DFT results

RuCuAl (Imma, No. 74)
functional: r²SCAN
near-Fermi-level density of states (DOS, window half-width ≈ 0.2 eV): 0.530 states/eV per atom
spin polarization near E_F: -27.92 %
maximum local spin moment: 0.995 μ_B

TiSi (Cmmm, No. 65)
functional: HSE06
near-Fermi-level density of states (DOS, window half-width ≈ 0.2 eV): 0.404 states/eV per atom
average band velocity magnitude at E_F: 5.381 10⁵ m/s

Rh4Zn3Sn (I4/mmm)
functional: r²SCAN
near-Fermi-level density of states (DOS, window half-width ≈ 0.2 eV): 0.300 states/eV per atom

Sc4CoAu2Ga (R-3m, No. 166)
functional: AM05
near-Fermi-level density of states (DOS, window half-width ≈ 0.2 eV): 0.696 states/eV per atom